Computed values

Task: estimate the ωB97X-D3(BJ) result for the reaction TaCl₅(g) + SiH₃N(CH₃)₂(g) → Ta(N(CH₃)₂)Cl₄(g) + SiH₃Cl(g) (ligand exchange).
Answer: reaction entropy change ΔS at 298 K and a pressure of 1 bar 1.3 J/(mol K) and zero-point energy correction to the reaction enthalpy -0.2 kJ/mol

Task: estimate the ωB97X-D3(BJ) result for the gas-phase abstraction Ru(dmbd)(CO)3 + Cl → Ru(CH3C(CH2)C(CH2)CH2)(CO)3 + HCl (dmbd: 2,3-dimethylbutadiene).
Answer: reaction entropy change ΔS at 298 K and a pressure of 1 bar 28.5 J/(mol K) and zero-point energy correction to the reaction enthalpy -18.4 kJ/mol

Task: estimate the ωB97X-D3(BJ) result for the gas-phase protolysis Ru(EtCp)2 + HI → Ru(EtCp)I + EtCpH (EtCpH: 1-ethylcyclopentadiene).
Answer: reaction entropy change ΔS at 298 K and a pressure of 1 bar 76.9 J/(mol K) and zero-point energy correction to the reaction enthalpy 8.4 kJ/mol

Task: estimate the ωB97X-D3(BJ) result for the gas-phase ligand exchange TiI4 + SiH2Cl2 → TiHI3 + SiHCl2I.
Answer: reaction entropy change ΔS at 298 K and a pressure of 1 bar 31.3 J/(mol K) and zero-point energy correction to the reaction enthalpy -4.8 kJ/mol

Q: What does ωB97X-D3(BJ) give for the gas-phase ligand exchange TaI5 + Si2H6 → TaHI4 + SiH3SiH2I?
A: The reaction entropy change ΔS at 298 K and a pressure of 1 bar is 30.0 J/(mol K) and the zero-point energy correction to the reaction enthalpy is 2.3 kJ/mol.

Q: What does ωB97X-D3(BJ) give for the gas-phase reaction HfCp2Cl2 + cyclo[NHSiH2NHSiH2] → Hf(NHSiH2NHSiH2Cl)Cp2Cl (second reactant: a molecular model of a silazane ring of two Si; surface modeled: silicon nitride) (remark: a structure keeps a stray imaginary mode)?
A: The reaction entropy change ΔS at 298 K and a pressure of 1 bar is -175.0 J/(mol K) and the zero-point energy correction to the reaction enthalpy is 6.3 kJ/mol.

Task: estimate the ωB97X-D3(BJ) result for the gas-phase ligand exchange RuCp2 + Al(CH3)3 → Ru(CH3)Cp + Al(CH3)2Cp.
Answer: reaction entropy change ΔS at 298 K and a pressure of 1 bar 53.4 J/(mol K) and zero-point energy correction to the reaction enthalpy -5.1 kJ/mol

Q: What does ωB97X-D3(BJ) give for the gas-phase reaction MoOF4 + Si(NH2)3 → MoOF3 + SiF(NH2)3 (second reactant: a molecular model of a K centre, which is a threefold Si with an unpaired electron; surface modeled: silicon nitride) (remark: the pair has a much lower bound form, so the molecule may stay on the site instead)?
A: The reaction entropy change ΔS at 298 K and a pressure of 1 bar is 23.9 J/(mol K) and the zero-point energy correction to the reaction enthalpy is 1.7 kJ/mol.

Task: estimate the ωB97X-D3(BJ) result for the gas-phase reaction MoF6 + Si(NH2)3 → MoF5 + SiF(NH2)3 (second reactant: a molecular model of a K centre, which is a threefold Si with an unpaired electron; surface modeled: silicon nitride) (remark: the pair has a much lower bound form, so the molecule may stay on the site instead).
Answer: reaction entropy change ΔS at 298 K and a pressure of 1 bar 23.9 J/(mol K) and zero-point energy correction to the reaction enthalpy 2.9 kJ/mol

Task: estimate the ωB97X-D3(BJ) result for the bimolecular gas-phase addition step SiH₄ + MoO₂Cl₂ → MoH(O)(SiH₃O)Cl₂.
Answer: reaction entropy change ΔS at 298 K and a pressure of 1 bar -127.3 J/(mol K) and zero-point energy correction to the reaction enthalpy 9.1 kJ/mol

Q: What does ωB97X-D3(BJ) give for the gas-phase reaction Hf(CH3)2Cp2 + C6H5OH → Hf(OC6H5)(CH3)Cp2 + CH4 (second reactant: a molecular model of a phenolic hydroxyl; surface modeled: an oxidised carbon mask, or a resist)?
A: The reaction entropy change ΔS at 298 K and a pressure of 1 bar is -45.2 J/(mol K) and the zero-point energy correction to the reaction enthalpy is -0.2 kJ/mol.

Task: estimate the ωB97X-D3(BJ) result for the gas-phase ligand exchange SiF4 + Al(C2H5)3 → SiF3CH2CH3 + Al(C2H5)2F.
Answer: reaction entropy change ΔS at 298 K and a pressure of 1 bar 27.5 J/(mol K) and zero-point energy correction to the reaction enthalpy 3.3 kJ/mol

Q: What does ωB97X-D3(BJ) give for the gas-phase reaction MoOCl4 + Si(NH2)(OSiH3)3 → MoO(NH2)Cl3 + SiCl(OSiH3)3 (second reactant: a molecular model of an amino group on oxide; surface modeled: silicon oxynitride)?
A: The reaction entropy change ΔS at 298 K and a pressure of 1 bar is 28.2 J/(mol K) and the zero-point energy correction to the reaction enthalpy is -0.9 kJ/mol.

Q: What does ωB97X-D3(BJ) give for the gas-phase reaction HfCpCl3 + Si(NH2)(OSiH3)3 → Hf(NHSi(OSiH3)3)Cl3 + CpH (second reactant: a molecular model of an amino group on oxide; surface modeled: silicon oxynitride) (remark: the new group bends back onto the metal, which a surface may not allow)?
A: The reaction entropy change ΔS at 298 K and a pressure of 1 bar is -38.0 J/(mol K) and the zero-point energy correction to the reaction enthalpy is -2.9 kJ/mol.

Task: estimate the ωB97X-D3(BJ) result for the gas-phase silylation reaction SiH₃N(CH₃)₂ + Si₂H₆ → CH₃N(CH₃)SiH₂SiH₃ + SiH₄.
Answer: reaction entropy change ΔS at 298 K and a pressure of 1 bar -8.1 J/(mol K) and zero-point energy correction to the reaction enthalpy -2.0 kJ/mol

Task: estimate the ωB97X-D3(BJ) result for the gas-phase metathesis [Cu(acac)2] + Zn(C₂H₅)₂ → [Cu(C₂H₅)(acac)] + Zn(C₂H₅)(acac) (acac: acetylacetonate).
Answer: reaction entropy change ΔS at 298 K and a pressure of 1 bar 26.2 J/(mol K) and zero-point energy correction to the reaction enthalpy -2.2 kJ/mol